Simulation summary

CrNb2 [I4/mcm, no. 140] | HISS | computed E_gap: 0.00 eV
MnAlTe [F-43m] | r²SCAN (remark: not the ground state) | net magnetization: 1.33 μB/atom
GaMo2C [P-6m2, no. 187] | SCAN | density of states within about 0.2 eV of the Fermi energy: 0.571 states/eV per atom | ⟨v_F⟩: 3.861 10⁵ m/s
Mg3Zn3S2Se2Te2 [C2] | HSE06 | D_calc: 4.053 g/cm^3 | average nearest-neighbor distance ⟨d_NN⟩: 2.495 Å | cell length a: 5.912 Å | length of lattice vector b: 17.50 Å | c lattice constant: 5.913 Å | angle between the a and c axes of the conventional cell: 90.23 degrees
Cu4CaP2 [R-3m, no. 166], +0.5% isotropic strain within the (0001) plane | PET-OMAD-S (machine-learned potential) | atomic volume: 14.4 Å³/atom
Al2Ni2Ba [C2/m, no. 12], at the lattice parameters of BaNi2Ga2 | rSCAN | density of states within about 0.2 eV of the Fermi energy: 0.616 states/eV per atom
Pd8NbZr3 [C2/m, no. 12] | PET-MAD-S 1.6 (machine-learned potential) | E_form: -0.69 eV/atom
AuY2Mg [P4/mmm, no. 123] | HSE06 | E_form: -0.53 eV/atom
ordered In0.6Ga0.4P [R3m, no. 160] | HSE06 (remark: doubtful: it includes the strain energy of another functional's geometry) | E_form: -0.37 eV/atom
SnLu4C2Sb [P-6m2, no. 187] | PET-OMAD-S (machine-learned potential) (remark: without LO-TO splitting) | top zone-centre optical mode: 482 cm-1
CdSe [R3m, no. 160] | HSE06 | computed E_gap: 1.51 eV; vs expt.: CdSe (phase not stated): band gap = 1.8 eV (300 K, direct; wurtzite or zinc blende not distinguished)
NaScTe2 [R3m, no. 160], at the lattice parameters of ScAgTe2 | GW (G0W0@r²SCAN) | computed direct band gap: 2.933 eV
NbHf3C2N2 [P-6m2, no. 187] | HSE06 | computed E_gap: 0.00 eV
GaAgMgSe2S [P1, no. 1] | r²SCAN | atomic volume: 24.2 Å³/atom
CdSnO3 [R3c] | DD-r²SCANH | computed E_gap: 3.36 eV; vs expt.: CdSnO3 (perovskite): band gap = 3.0 eV
Mo2VTa [C2/m, no. 12] | optB88-vdW | density of states within about 0.2 eV of the Fermi energy: 0.836 states/eV per atom | ⟨v_F⟩: 5.383 10⁵ m/s
CsKScBiTe4 [P2/m] | AM05 | mixing enthalpy with respect to P2/m K2ScBiTe4 and P2/m Cs2ScBiTe4: 1.127 meV per atom
HfTiZn4 [Pmmm] | SevenNet-l3i5 (machine-learned potential) | bulk elastic modulus: 125 GPa
PtAgKF6 [P312, no. 149], at the lattice parameters of RbAgPtF6 | r²SCAN | average nearest-neighbor distance ⟨d_NN⟩: 2.102 Å | average of the 6 shortest interatomic distances from the K site: 2.796 Å
LaTiSi3 [P63/mmc] | r²SCAN (remark: doubtful) | density of states within about 0.2 eV of the Fermi energy: 0.251 states/eV per atom
ordered Mo0.5W0.5Se3 [C2/m, no. 12] | PBEsol | bulk elastic modulus: 92 GPa
Cd2MgS3 [P3m1, no. 156], +1.2% isotropic strain within the (0001) plane | WC | harmonic mean of the directional hole effective masses: 0.395 m_0
HfTi3N4 [I4/mmm] | r²SCAN+D3(BJ) | E_form: -1.98 eV/atom
MgBaSbF [P4/nmm, no. 129] | r²SCAN | E_form: -2.21 eV/atom
SnVGe2 [Pmc21], on the lattice of SnSiGe2 | PBEsol | computed E_gap: 0.00 eV
Ga3Zn [I4/mmm, no. 139] | WC | computed E_gap: 0.00 eV
half-Heusler CoTiSb [F-43m, no. 216], +2.4% isotropic strain within the (001) plane | PBEsol | atomic volume: 17.0 Å³/atom
NiCu [P-6m2], on the lattice of PdCu | PBEsol | density of states within about 0.2 eV of the Fermi energy: 1.310 states/eV per atom | ⟨v_F⟩: 2.355 10⁵ m/s | electron spin polarization in an energy window around E_F: -51.30 % | maximum site-projected spin moment: 0.304 Bohr magnetons | unscreened plasma energy averaged over polarisation directions: 4.733 eV | free-carrier plasma energy in the ab plane: 5.043 eV
Ru2LaBaGe2 [P4mm, no. 99] | r²SCAN | density of states within about 0.2 eV of the Fermi energy: 0.636 states/eV per atom | unscreened plasma energy averaged over polarisation directions: 2.336 eV | free-carrier plasma energy in the ab plane: 2.310 eV | unscreened plasma frequency along c: 2.387 eV | ρ × λ (directional average): 27.52 10⁻¹⁶ Ω m² | basal-plane ρλ: 28.88 10⁻¹⁶ Ω m²
Ca2Ru [Fm-3m] | r²SCAN | density of states within about 0.2 eV of the Fermi energy: 0.764 states/eV per atom | ⟨v_F⟩: 1.917 10⁵ m/s | polycrystalline shear modulus in the Voigt-Reuss-Hill approximation: 17.32 GPa | polycrystalline Young's modulus (Hill): 45.50 GPa | C11: 88.55 GPa | C12: 16.81 GPa
BaZnLa2O5 [Immm] | r²SCAN | lowest zone-center optical phonon frequency (negative if imaginary): -100.1 cm-1 | average ε_∞: 4.409 | n_∞ (orientational average): 2.100
H4PbNCl3 [R3, no. 146] | PBEsol (remark: without LO-TO splitting) | top zone-centre optical mode: 3291 cm-1